Simulation summary

Task: estimate the r2SCAN result for hexagonal Rh12Si7Sr2 in P-6.
Answer: mean Bader charge on strontium atoms 1.35 e, mean Bader charge on rhodium atoms -0.69 e and mean Bader charge on silicon atoms 0.80 e

Q: What does r²SCAN+rVV10 give for orthorhombic BaGa2Sb2 in Pnma?
A: The mean Bader charge on barium atoms is 1.30 e, the mean Bader charge on gallium atoms is 0.11 e and the mean Bader charge on antimony atoms is -0.76 e.

Q: What does r2SCAN give for BiCd2O2(AsO4) in Cmc21?
A: The mean Bader charge on bismuth atoms is 1.92 e, the mean Bader charge on cadmium atoms is 1.37 e, the mean Bader charge on arsenic atoms is 2.76 e and the mean Bader charge on oxygen atoms is -1.24 e.

Task: estimate the r2SCAN result for trigonal Ag2AuMg3 in P-3m1.
Answer: mean Bader charge on magnesium atoms 1.58 e, mean Bader charge on silver atoms -1.31 e and mean Bader charge on gold atoms -2.12 e

Q: What does r2SCAN give for ScNi3Zn9 in C2/m?
A: The mean Bader charge on scandium atoms is 1.60 e, the mean Bader charge on nickel atoms is -0.45 e and the mean Bader charge on zinc atoms is -0.03 e.

Task: estimate the r²SCAN+rVV10 result for orthorhombic Ca2S4Sn in Cmmm.
Answer: mean Bader charge on calcium atoms 1.53 e, mean Bader charge on tin atoms 1.68 e and mean Bader charge on sulfur atoms -1.18 e

Q: What does r2SCAN give for tetragonal RhY2Zn in P4/mmm?
A: The mean Bader charge on yttrium atoms is 1.56 e, the mean Bader charge on rhodium atoms is -1.86 e and the mean Bader charge on zinc atoms is -1.25 e.

Q: What does r2SCAN give for cubic CrZn7 in Fm-3m?
A: The mean Bader charge on chromium atoms is 0.55 e and the mean Bader charge on zinc atoms is -0.08 e.

Task: estimate the r2SCAN result for orthorhombic CaInLaSn in Pmmm.
Answer: mean Bader charge on calcium atoms 1.30 e, mean Bader charge on lanthanum atoms 1.22 e, mean Bader charge on indium atoms -1.06 e and mean Bader charge on tin atoms -1.47 e

Q: What does r²SCAN+rVV10 give for C8H16N2NiS2 in C2/c?
A: The mean Bader charge on nitrogen atoms is -1.04 e, the mean Bader charge on hydrogen atoms is 0.04 e, the mean Bader charge on nickel atoms is 0.66 e, the mean Bader charge on carbon atoms is 0.20 e and the mean Bader charge on sulfur atoms is -0.43 e.

Task: estimate the r2SCAN result for trigonal GeLiSbSe3 in P3m1.
Answer: mean Bader charge on lithium atoms 0.90 e, mean Bader charge on germanium atoms 0.74 e, mean Bader charge on antimony atoms 1.03 e and mean Bader charge on selenium atoms -0.89 e

Q: What does r2SCAN give for monoclinic F6IrK3 in P21/c?
A: The mean Bader charge on potassium atoms is 0.90 e, the mean Bader charge on iridium atoms is 1.70 e and the mean Bader charge on fluorine atoms is -0.73 e.